| Compound | Case | Method | Remark | Log10 of the rate constant of the reaction from the adsorbed state in s⁻¹ (400 °C) |
|---|---|---|---|---|
| amorphous Al2O3 with 7.2 OH per nm² | reaction [C5H9O2]* + MoO2Cl2 → Cl* + [C5H9O2]MoO2Cl at a full inhibitor layer of pivalic acid (bound by tBuCOOH + OH* → C5H9O2* + H2O; 3.6 per nm²), less one molecule per cell,, 1.11 nm² cell, gas at 10 Pa | transition-state theory on optB88-vdW//r2SCAN+rVV10 | not checked against measurements; from a constrained structure, not a true saddle; one patch of a glass that a learned potential made; the products lie above the transition state; the slab has a lower form; with estimated vibrations | -1.8 |